## Sr₃Ca₂LuAlSn₅O₁₈ (P2₁/m, #11)
HSE06 results
net spin moment: 0.00 μ_B/atom